DFT results

We ran HSE06 on the (010) surface plane of GeMg2O6Si [P21/c] (5.0-Å-thick slab) and found that its calculated E_g is 4.44 eV.

We ran EV93 on the (101) surface of Co2Pt3Cu [P4/mmm] (10.4 Å film) and found that its calculated E_g is 0.00 eV.